Computed values

Task: estimate the RPBE result for a single hydrogen adatom on a bare TaC(100) surface (remark: not checked against measurements).
Answer: energy of adsorption from the free atom (negative for stable adsorption) -2.260 eV